DFT results

film of TiN(001) on sinoite-structured Si2N2O(010) by r2SCAN+rVV10 -> interfacial separation 2.07 angstrom